DFT results

r²SCAN+rVV10 gives tantalum(V) nitride (001) [Cmcm] on top of indium arsenide (110) [F-43m] a work of separation per unit area of 0.719 J/m^2, a shortest interatomic distance across the interface of 2.26 Å and a potential step due to the interface dipole of -0.226 eV.
r²SCAN+rVV10 predicts that lanthanum zirconate (110) [Fd-3m] on top of gold(I) iodide (001) [P4_2/ncm] has a work of separation per unit area of 0.248 J/m^2, a shortest interatomic distance across the interface of 2.75 Å and a potential step due to the interface dipole of -0.115 eV.
r²SCAN+rVV10 predicts that zirconium silicate (100) [I4_1/amd] on top of Gd3BiO3 (001) [C2/m] has a work of separation per unit area of 0.787 J/m^2, a shortest interatomic distance across the interface of 2.34 Å and a potential step due to the interface dipole of 1.23 eV.
r²SCAN+rVV10 predicts that neodymium gallate (001) [Pnma] on top of copper gallium diselenide (110) [I-42d] has a work of separation per unit area of 1.29 J/m^2, a shortest interatomic distance across the interface of 1.90 Å and a potential step due to the interface dipole of -1.07 eV.
r²SCAN+rVV10 predicts that titanium diboride (10-12) [P6/mmm] on top of copper (111) [Fm-3m], lattice match 2 has a work of separation per unit area of 3.42 J/m^2, a shortest interatomic distance across the interface of 2.07 Å and a ΔΦ (TiB2 relative to Cu) of -1.54 eV.
r²SCAN+rVV10 predicts that Imma BaAg2(011) on F-43m ZnSe(110) (remark: this method failed a lab check: work of separation) has a work of separation per unit area of 0.886 J/m^2.
r²SCAN+rVV10 gives hafnium oxide (111) [Fm-3m] on top of SrIn2P2 (0001) [P6_3/mmc] a work of separation per unit area of 0.851 J/m^2, a shortest interatomic distance across the interface of 2.15 Å and a potential step due to the interface dipole of -0.158 eV.
r²SCAN+rVV10 gives P-4m2 HgCdTe2(100) [zincblende (110)] on Fm-3m SrO(100) a work of separation per unit area of 0.407 J/m^2, a shortest interatomic distance across the interface of 2.22 Å and a potential step due to the interface dipole of 2.00 eV.
r²SCAN+rVV10 gives P-4m2 InGaAs2(100) [zincblende (110)] on Pbam Bi2Al4O9(100), fit 2 a work of separation per unit area of 0.717 J/m^2, a shortest interatomic distance across the interface of 2.06 Å and a potential step due to the interface dipole of 1.61 eV.
r²SCAN+rVV10 predicts that trinickel diselenide (10-11) [R32] on top of barium zirconate (100) [Pm-3m] (remark: this method failed a lab check: work of separation) has a work of separation per unit area of 0.910 J/m^2.
r²SCAN+rVV10 predicts that iron rhodium (100) [Pm-3m] on top of yttrium disilicide (001) [I4_1/amd] has a work of separation per unit area of 4.20 J/m^2, a shortest interatomic distance across the interface of 2.25 Å and a ΔΦ (FeRh relative to YSi2) of -0.357 eV.
r²SCAN+rVV10 predicts that KDyS2 (10-11) [R-3m] on top of antimony telluride (0001) [R-3m] has a work of separation per unit area of 0.230 J/m^2, a shortest interatomic distance across the interface of 3.30 Å and a potential step due to the interface dipole of -0.715 eV.
r²SCAN+rVV10 predicts that double-layer InTe (remark: this method failed a lab check: work of separation) has a separation energy per unit area of 0.230 J/m^2.
r²SCAN+rVV10 predicts that Ta3Al2C (100) [P4_132] on top of titanium nitride (100) [Fm-3m] has a work of separation per unit area of 3.12 J/m^2, a shortest interatomic distance across the interface of 1.97 Å and a ΔΦ (Ta3Al2C relative to TiN) of 1.39 eV.
r²SCAN+rVV10 predicts that neodymium hexaboride (111) [Pm-3m] on top of NbIr (100) [P4/mmm] has a work of separation per unit area of 3.24 J/m^2, a shortest interatomic distance across the interface of 2.07 Å and a ΔΦ (NdB6 relative to NbIr) of -0.336 eV.
r²SCAN+rVV10 gives cadmium chloride (0001) [R-3m] on top of boron nitride (0001) [P6_3/mmc] a work of separation per unit area of 0.257 J/m^2, a shortest interatomic distance across the interface of 3.38 Å and a potential step due to the interface dipole of 0.129 eV.